{"formula": "Y2Rh2Ir3B4", "sg": "No. 69", "xc": "r2SCAN", "elastic constant C44 [GPa]": 78.8, "elastic constant C55 [GPa]": 108, "elastic constant C66 [GPa]": 112}